Relaxed structures from a DFT study of the gas-phase ligand exchange RhCl(PF3)2 + Al(C2H5)3 → Rh(C2H5)(PF3)2 + Al(C2H5)2Cl

They can include metastable forms and fragments. Learned potentials proposed many of the starting structures.

The products' complex (1 Al, 6 C, 1 Cl, 6 F, 15 H, 2 P and 1 Rh atoms, singlet), relaxed in ωB97X-D3(BJ):
32
pbc="F F F"
Rh 1.249 -0.005 -0.094
Cl -0.13 -2.482 2.341
F 4.214 -1.241 0.235
P 2.74 -1.436 0.731
F 2.627 -2.969 0.465
F 3.027 -1.465 2.257
F 3.066 1.55 2.054
P 1.877 1.673 1.046
F 2.34 2.978 0.321
F 0.846 2.318 2.022
Al -0.626 -1.042 0.847
C 0.041 -1.679 -1.062
H 0.886 -1.485 -1.755
H 0.227 -2.716 -0.734
C -1.265 -1.604 -1.869
H -1.467 -0.587 -2.234
H -2.144 -1.913 -1.279
H -1.224 -2.27 -2.746
C -0.033 1.427 -0.949
H -0.118 2.404 -0.45
H -1.061 1.043 -1.001
C 0.557 1.616 -2.349
H 1.597 1.981 -2.312
H -0.019 2.356 -2.933
H 0.556 0.679 -2.931
C -2.395 -0.27 1.106
H -3.079 -1.088 1.396
H -2.8 0.153 0.172
C -2.378 0.805 2.207
H -1.976 0.409 3.154
H -1.748 1.663 1.923
H -3.386 1.198 2.423

An intermediate (1 Al, 6 C, 1 Cl, 6 F, 15 H, 2 P and 1 Rh atoms, singlet), relaxed in ωB97X-D3(BJ):
32
pbc="F F F"
Rh 0.627 1.175 0.64
Cl -1.557 1.497 -0.323
F 2.412 -1.101 1.887
P 2.366 0.425 1.57
F 3.743 0.534 0.841
F 2.814 0.955 2.97
F 0.024 2.113 3.675
P 0.252 2.627 2.222
F -0.981 3.569 2.112
F 1.343 3.699 2.534
Al -0.953 -0.683 -0.389
C -1.116 -1.769 1.233
H -1.994 -2.417 1.051
H -0.254 -2.463 1.261
C -1.263 -1.073 2.592
H -1.492 -1.782 3.405
H -2.066 -0.317 2.582
H -0.339 -0.545 2.876
C 1.205 -0.139 -1.013
H 0.639 -0.928 -1.557
H 2.098 -0.717 -0.732
C 1.559 0.921 -2.066
H 0.663 1.458 -2.411
H 2.04 0.471 -2.951
H 2.257 1.671 -1.661
C -1.77 -1.395 -2.022
H -2.856 -1.445 -1.812
H -1.462 -2.452 -2.139
C -1.535 -0.63 -3.331
H -1.847 0.424 -3.244
H -2.087 -1.063 -4.183
H -0.469 -0.622 -3.616

The reactants' complex (1 Al, 6 C, 1 Cl, 6 F, 15 H, 2 P and 1 Rh atoms, singlet), relaxed in ωB97X-D3(BJ):
32
pbc="F F F"
Rh 0.064 0.711 1.749
Cl -2.17 0.795 2.399
F 3.003 -0.535 1.5
P 2.151 0.759 1.348
F 2.694 1.248 -0.029
F 3.01 1.691 2.259
F -0.427 3.605 3.118
P -0.139 2.89 1.772
F -1.261 3.512 0.904
F 1.047 3.782 1.279
Al -0.188 -0.615 -0.248
C -0.057 -1.481 1.751
H 0.886 -2.018 1.569
H -0.16 -1.386 2.844
C -1.253 -2.322 1.253
H -1.244 -3.318 1.72
H -1.245 -2.535 0.161
H -2.205 -1.826 1.48
C 1.258 -1.472 -1.257
H 0.966 -2.533 -1.378
H 2.215 -1.505 -0.711
C 1.458 -0.842 -2.646
H 0.523 -0.842 -3.229
H 2.214 -1.376 -3.247
H 1.789 0.207 -2.572
C -1.806 -0.045 -1.18
H -2.645 0.018 -0.47
H -2.067 -0.835 -1.91
C -1.636 1.297 -1.913
H -1.44 2.117 -1.205
H -2.536 1.578 -2.485
H -0.796 1.276 -2.627
